First-principles data

- hydroxylated monoclinic HfO2(-111), with 2.3 terminal OH and 2.3 bridging OH per nm², surface Hf atom (bonded to 6 O, and to N of the adsorbate; 1.5 Å below the adsorbate-free surface's top heavy atom; one of 2 alike) beside intact adsorbed Sn(NMe2)4, coverage 0.76 per nm²: r2SCAN ΔSCF on r2SCAN+rVV10 geometries (remark: its lab check passed, but had no case like this; at best metastable, as a reacted form is lower; less sure for a transition metal in a compound) ΔBE(Hf 4f7/2) vs. the substrate peak -0.03 eV, initial-state term of ΔE_B(Hf 4f7/2) relative to the substrate line -0.05 eV, Hf 4f7/2 final-state shift vs. the substrate line 0.02 eV